Calculated properties

Ba2ZnSi2O7 in C2/c, Cl on the O site (site 4 of 4), 1 in 14 by DFT (r2SCAN) -> total spin moment per cell 1 Bohr magnetons, maximum site-projected spin moment 0.113 Bohr magnetons
NaSrCuF6 in P312, neutral Sr interstitial, 27-atom cell by DFT (PBEsol) -> total spin moment per cell 4 Bohr magnetons, maximum site-projected spin moment 1.115 Bohr magnetons
RaCd2P2 in P-3m1, Ge on the P site, 1 in 12 by DFT (r2SCAN) (remark: doubtful: the moment doesn't fit the electron count, so bands are partly filled on this k-mesh) -> total spin moment per cell 0.555 Bohr magnetons, maximum site-projected spin moment 0.101 Bohr magnetons
Ag3CuF8 in R-3m, neutral Ag interstitial, 24-atom cell by MS-B86bl (remark: doubtful: the run may have ended in a false, metastable or unconverged electronic or spin state) -> total spin moment per cell 0.002 Bohr magnetons, maximum site-projected spin moment 0.066 Bohr magnetons
Hf2TiGeO8 in Pmmm, Nb on the Ti site, 1 in 4 by AM05 (remark: doubtful) -> total spin moment per cell 0.479 Bohr magnetons, maximum site-projected spin moment 0.114 Bohr magnetons
Tl3OAt in P6_3/mmc, neutral H interstitial, 30-atom cell by DFT (PBEsol) -> total spin moment per cell 1 Bohr magnetons, maximum site-projected spin moment 0.405 Bohr magnetons
CuHgF5 in P-1, neutral F vacancy (next to 2 Cu), 28-atom cell by DFT (PBEsol) -> total spin moment per cell 0.958 Bohr magnetons, maximum site-projected spin moment 0.921 Bohr magnetons
ordered In0.8Ga0.2N in R3m, neutral N vacancy (site 1 of 5), 30-atom cell by r²SCAN+D3(BJ) (remark: doubtful) -> total spin moment per cell 0.294 Bohr magnetons, maximum site-projected spin moment 0.021 Bohr magnetons
In6ReO12 in R-3, neutral O vacancy (3-fold site), 38-atom cell by DFT (LDA) (remark: doubtful: the moment doesn't fit the electron count, so bands are partly filled on this k-mesh) -> total spin moment per cell 3.779 Bohr magnetons, maximum site-projected spin moment 1.873 Bohr magnetons
BaSrSiO4 in P2_1/m, neutral Sr vacancy, 28-atom cell by DFT (PBEsol) -> total spin moment per cell 2 Bohr magnetons, maximum site-projected spin moment 0.337 Bohr magnetons
BaO8Cl2 in Fddd, neutral Ba vacancy, 44-atom cell by DFT (r2SCAN) -> total spin moment per cell 2 Bohr magnetons, maximum site-projected spin moment 0.118 Bohr magnetons
Ag2Mo2O7 in P-1, Hg substituting for Ag (5-fold site), 1 in 8 by DFT (PBEsol) (remark: doubtful) -> total spin moment per cell 0.290 Bohr magnetons, maximum site-projected spin moment 0.030 Bohr magnetons
thortveitite (Sc2Si2O7) in C2/m, Ge substituting for Sc, 1 in 6 by DFT (r2SCAN) -> total spin moment per cell 0.999 Bohr magnetons, maximum site-projected spin moment 0.363 Bohr magnetons
Y2ScAlO6 in R-3, Pb on the Sc site, 1 in 4 by r²SCAN+rVV10 -> total spin moment per cell 1 Bohr magnetons, maximum site-projected spin moment 0.267 Bohr magnetons
wurtzite MgSe, Ir on the Mg site, 4.17% Ir by DFT (LDA) -> total spin moment per cell 3 Bohr magnetons, maximum site-projected spin moment 1.782 Bohr magnetons
RbKLi2Se2 in P4mm, Bi substituting for Se (site 2 of 2), 1 in 8 by r²SCAN+rVV10 -> total spin moment per cell 1 Bohr magnetons, maximum site-projected spin moment 0.488 Bohr magnetons
KAsSe2 in Cc, Cl on the Se site (site 2 of 4), 1 in 16 by mBEEF -> total spin moment per cell 1.003 Bohr magnetons, maximum site-projected spin moment 0.243 Bohr magnetons
ordered CdSn0.5Si0.5O3 in R3, Ga on the Sn site, 1 in 4 by r²SCAN+D3(BJ) -> total spin moment per cell 1 Bohr magnetons, maximum site-projected spin moment 0.109 Bohr magnetons
CaV2O5 in P2_1/m, H on the O site (next to 3 V), 1 in 20 by r²SCAN+D3(BJ)-ATM -> total spin moment per cell 1 Bohr magnetons, maximum site-projected spin moment 1.067 Bohr magnetons
rutile GeO2 in P4_2/mnm, vanadium on the Ge site, 1 in 8 by r²SCAN+rVV10 -> total spin moment per cell 1 Bohr magnetons, maximum site-projected spin moment 0.868 Bohr magnetons
La2YLuO6 in P21/c, Eu substituting for La, 1 in 8 by DFT (r2SCAN) -> total spin moment per cell 6 Bohr magnetons, maximum site-projected spin moment 6.052 Bohr magnetons
B20 RuSi, Mn on the Si site, 1 in 16 by DFT (r2SCAN) -> total spin moment per cell 3 Bohr magnetons, maximum site-projected spin moment 3.530 Bohr magnetons
ordered Sn1.5Si1.5N4 in C2, neutral N vacancy (site 3 of 4), 28-atom cell by DFT (PBEsol) (remark: doubtful: the moment doesn't fit the electron count, so bands are partly filled on this k-mesh) -> total spin moment per cell 0.866 Bohr magnetons, maximum site-projected spin moment 0.120 Bohr magnetons
LiZnCl3, neutral Cl vacancy (4-fold site) in a sheet, 40-atom cell by DFT (r2SCAN) -> total spin moment per cell 1 Bohr magnetons, maximum site-projected spin moment 0.227 Bohr magnetons
K2InBiBr6 in R3, Ti on the Bi site, 1 in 4 by DFT (LDA) -> total spin moment per cell 1 Bohr magnetons, maximum site-projected spin moment 1.073 Bohr magnetons
BaCaMnTe3 in Cmcm, Bi on the Te site (6-fold site), 1 in 18 by TM (remark: not the ground state; doubtful) -> total spin moment per cell 1 Bohr magnetons, maximum site-projected spin moment 4.200 Bohr magnetons
wolframite-type NiMoO4 in P2/c, Nb substituting for Mo, 1 in 4 by SOGGA11 -> total spin moment per cell 7.032 Bohr magnetons, maximum site-projected spin moment 1.476 Bohr magnetons
Ba3NbFe2O9 in P-3m1, neutral Fe vacancy, 30-atom cell by HSE12s -> total spin moment per cell 10 Bohr magnetons, maximum site-projected spin moment 3.908 Bohr magnetons
low-cristobalite BeF2, neutral F vacancy, 48-atom cell by DFT (r2SCAN) -> total spin moment per cell 1 Bohr magnetons, maximum site-projected spin moment 0.067 Bohr magnetons
In4NP3 in Pmm2, neutral N vacancy, 32-atom cell by DFT (r2SCAN) (remark: doubtful: the moment doesn't fit the electron count, so bands are partly filled on this k-mesh) -> total spin moment per cell 0.843 Bohr magnetons, maximum site-projected spin moment 0.047 Bohr magnetons
ordered Cs0.25Rb0.25K0.5Cl in P2/m, neutral Cl vacancy (next to 1 Cs, 3 K and 2 Rb), 32-atom cell by DFT (LDA) (remark: doubtful: the moment doesn't fit the electron count, so bands are partly filled on this k-mesh) -> total spin moment per cell 0.856 Bohr magnetons, maximum site-projected spin moment 0.215 Bohr magnetons
β-SeO2, Fe on the Se site (site 1 of 2), 12.5% Fe by DFT (LDA) -> total spin moment per cell 3.96 Bohr magnetons, maximum site-projected spin moment 3.091 Bohr magnetons